Calculations on Cu2SiSe3 in P21/c with PBEsol yield a harmonic mean of the directional hole effective masses of 1.041 m_0.
Calculations on chalcopyrite MgSiP2 (uniaxial [110] strain of -4.5%, laterally clamped) with PBEsol yield a harmonic mean of the directional hole effective masses of 0.352 m_0, an energy relative to the unstrained structure of 17.06 meV per atom and an applied uniaxial stress (σ > 0 for tension) of -5.891 GPa.
With vdW-DF-cx, we obtain for YInCl6 in C2/c (remark: doubtful) a harmonic mean of the directional hole effective masses of 2.019 m_0.
With r2SCAN, we obtain for C5H5Cl3Ti in P2_1/m, no. 11 (at 2 gigapascals) (remark: doubtful) a harmonic mean of the directional hole effective masses of 3.977 m_0.
With LDA, we obtain for Na2AgPS4 in I-4, no. 82 a harmonic mean of the directional hole effective masses of 0.993 m_0.
With r²SCAN+D3(BJ), we obtain for CH7N7O4 in Pc, no. 7 (remark: doubtful) a harmonic mean of the directional hole effective masses of 4.704 m_0.
Calculations on In3Ga3Al4P6As4 in Cm, no. 8 with r2SCAN yield a harmonic mean of the directional hole effective masses of 0.259 m_0.
Calculations on PbZrP2O8 in C2/m with LDA (remark: doubtful) yield a harmonic mean of the directional hole effective masses of 2.977 m_0.
With r²SCAN+D3(BJ), we obtain for SiCl4 in I-43m, no. 217 a harmonic mean of the directional hole effective masses of 2.210 m_0.
With PBEsol+U, we obtain for Hg2CrAl3O8 in R-3m, no. 166 (remark: doubtful) a harmonic mean of the directional hole effective masses of 0.623 m_0.
Calculations on RbK4CuAs2 in R-3m (on the lattice of RbK4CuSb2) with AK13 (remark: doubtful) yield a harmonic mean of the directional hole effective masses of 3.723 m_0.
With rVV10, we obtain for C4H5ClN2O4 in P2_1/c, no. 14 (at 4.5 gigapascals) (remark: doubtful) a harmonic mean of the directional hole effective masses of 5.854 m_0.